Formula  Space group  System  Theory  Remark  Result  measured
manganese telluride (MnTe)  I-4m2  -  HSE06  -  computed bandgap energy 2.90 eV  MnTe (NiAs type, P63/mmc): band gap = 1.3 eV
HfTi2Zn2Al2  C2/m  +1.5% biaxial strain in the (001) plane  HSE06  -  atomic volume 16.9 A^3/atom  -
Nb2Pd  Fmmm  -  HSE06  -  enthalpy of formation -0.31 eV/atom  -
ZrTaV4  I-4m2  -  r2SCAN  -  atomic volume 15.7 A^3/atom  -
Cd3Pb3Se2Te4  Cm  on the lattice of Cd3Hg3Se2Te4  HSE06  -  computed smallest direct gap 1.351 eV  -
Zn3HgS3Se  Amm2  -  HSE06  -  computed bandgap energy 2.00 eV  -
SrCa2MoN4  Pmn21  -  r2SCAN  doubtful  hole effective mass mh* harmonically averaged over directions 1.794 m_0  -
TiRh2Al5  Cm  +1.6% uniaxial strain along [001], other dimensions held  r²SCAN+D3(BJ)  -  electronic density of states near the Fermi level (within about 0.2 eV) 0.486 states/eV per atom; strain energy 2.899 meV atom⁻¹; tension-positive uniaxial stress 3.871 GPa  -
tungsten oxytetrabromide (WOBr4)  I4  -0.75% biaxial strain in the (001) plane  rev-vdW-DF2  -  hole effective mass mh* harmonically averaged over directions 0.656 m_0; strain energy 0.379 meV atom⁻¹; mean in-plane normal stress in the tension-positive convention -0.242 GPa  -
Ti2Nb2MoNi  P4mm  -  HSE06  -  computed bandgap energy 0.00 eV  -
BaZrN2  R-3m  -  RPA@r²SCAN  -  enthalpy of formation -1.24 eV/atom  -
IrAl2  Fm-3m  -  HSE06  -  computed bandgap energy 0.00 eV  -